{"formula": "InAlP2 (P-4m2) with 1.56% of the P sites occupied by Ge (3.4×10²⁰ cm⁻³)", "case": "atomically ordered alloy, neutral dopants on a regular lattice, r2SCAN cell of the dopant-free crystal, SOC off", "xc": "TASK on r2SCAN geometries", "remark": "not checked against measurements", "share of the conduction band edge on Ge [%]": 0.4, "spin splitting of the conduction band edge (minority minus majority) [eV]": 0.006}
{"formula": "Ge-substituted 2H-WS2 (P63/mmc, 2.08% of S replaced, N_Ge = 7.7×10²⁰ cm⁻³)", "case": "bulk layered material, dopants in the neutral charge state, periodically repeated, pristine-host r2SCAN+rVV10 cell, 3m point symmetry at the dopant site, without SOC", "xc": "TASK on r2SCAN+rVV10 geometries", "remark": "not checked against measurements; another form is close in energy, and other methods may prefer it", "share of the conduction band edge on Ge [%]": 0.8, "spin splitting of the conduction band edge (minority minus majority) [eV]": 0.040}